First-principles data

Pb₀.₅Ca₀.₅SnO₃/Ba₀.₅Ca₀.₅Hf₀.₅Ti₀.₅O₃ heterojunction, coherently strained to (001)-oriented Ba₀.₅Ca₀.₅Hf₀.₅Ti₀.₅O₃; a dielectric-dependent hybrid + spin-orbit coupling (remark: this method failed a lab check: barrier for electrons); CBM of Ba0.5Ca0.5Hf0.5Ti0.5O3 relative to Pb0.5Ca0.5SnO3: 0.193 eV
Ca0.5Pb0.5SnO3/La0.5Y0.5Ga0.25Sc0.75O3 on SrTiO3(001); a dielectric-dependent hybrid + spin-orbit coupling (remark: this method failed a lab check: barrier for electrons); CBM of La₀.₅Y₀.₅Ga₀.₂₅Sc₀.₇₅O₃ relative to Ca₀.₅Pb₀.₅SnO₃: 2.111 eV
La₀.₅Bi₀.₅Ga₀.₇₅Sc₀.₂₅O₃/CaSnO₃ heterojunction, coherently strained to (001)-oriented La₀.₅Bi₀.₅Ga₀.₇₅Sc₀.₂₅O₃; a dielectric-dependent hybrid + spin-orbit coupling (remark: this method failed a lab check: barrier for electrons); CBM of CaSnO₃ relative to La₀.₅Bi₀.₅Ga₀.₇₅Sc₀.₂₅O₃: -0.426 eV
Ge/Zn₀.₁₈₇₅Mg₀.₈₁₂₅S₀.₉₃₇₅Te₀.₀₆₂₅ heterojunction, coherently strained to (110)-oriented GaAs; HSE06 + spin-orbit coupling (remark: this method failed a lab check: barrier for electrons); CBM of Zn₀.₁₈₇₅Mg₀.₈₁₂₅S₀.₉₃₇₅Te₀.₀₆₂₅ relative to Ge: 0.324 eV